Simulation summary

| Formula | Space group | Functional | Energy above the ground-state hull [meV atom⁻¹] | Cohesive energy [eV/atom] | Mass density [g/cc] |
|---|---|---|---|---|---|
| C16H13N3O | Pc | r2SCAN+rVV10 | 173 | 5.26 | 1.45 |